First-principles data

KLi2As (R3m); GGA-PBEsol; formation energy from the elements: -0.57 eV per atom
Li2LaBiS4 (P2/m); PET-MAD-S 1.6+D3(BJ) (machine-learned potential); formation energy from the elements: -1.57 eV per atom
InGa₃Al₄N₈ (P3m1); PET-MAD-S 1.6 (machine-learned potential); formation energy from the elements: -1.05 eV per atom
BaZnAsH (P3m1); r²SCAN; formation energy from the elements: -0.87 eV per atom
K₃NaSe₄O₁₀ (Pm); r²SCAN; formation energy from the elements: -1.24 eV per atom
SiSe2 (Pa-3); rev-vdW-DF2; formation energy from the elements: -0.02 eV per atom [measured: SiSe2 (phase not stated): formation enthalpy -177.6 kJ/mol (single crystal, 298.15 K, fluorine combustion calorimetry)]
Zr₂Zn₃Al (Pmm2); SG4; formation energy from the elements: -0.39 eV per atom
LiBSiO4 (I-4); MACE-MPA-0+D3(BJ) (machine-learned potential); formation energy from the elements: -2.78 eV per atom
TiPdGe (P-62m); LDA (remark: doubtful: it includes the strain energy of another functional's geometry); formation energy from the elements: -0.75 eV per atom
RuCu₃ (Pm3̄m); GGA-PBEsol; formation energy from the elements: 0.30 eV per atom
Ag5AuZn4 (C2); GGA-PBEsol; formation energy from the elements: -0.09 eV per atom
TiPtNiZn (I4̄m2); LAK (remark: doubtful: it includes the strain energy of another functional's geometry); formation energy from the elements: -0.63 eV per atom